Simulation summary

## model 4 of the polar SiO2/4H-SiC interfaces, Si atom (bonded to 4 O at 1.61 to 1.64 Å; 4.2 Å from the defect's centre; 2.5 Å into the amorphous SiO2 from the interface at the Si face (0001) of 4H-SiC) at a regular C-C bond with added F (charge +1; 0.2 Å into the 4H-SiC from the interface at the Si face (0001) of 4H-SiC) in a stack
PBEsol ΔSCF on HSE06 geometries results
remark: atoms' shifts narrowly missed their lab check; one small model of the interface; the passivant doesn't stay bonded at the defect; a bond of the stack has broken; the named bond stays whole, and another breaks; the frozen core made Si's shifts 12% too large in test molecules
Si 2p binding energy shift with respect to the same atom without the defect: 0.26 eV
Si 2p initial-state shift referenced to the same atom without the defect: 0.28 eV
contribution of final-state screening to the silicon 2p XPS shift compared with the same atom without the defect: -0.02 eV

## SiO2 on Si(110), Si atom (bonded to 1 H at 1.49 Å and 3 Si at 2.35 to 2.38 Å; 4.2 Å from the defect's centre; 0.9 Å into the Si from the interface) at interstitial H (charge +1; 0.1 Å into the amorphous SiO2 from the interface) in a stack
HSE06 ΔSCF results
remark: atoms' shifts narrowly missed their lab check; one small model of the interface; atoms move off their sites; the frozen core made Si's shifts 12% too large in test molecules
ΔEB(Si 2p) referenced to the mean EB inside the Si without the defect: 0.46 eV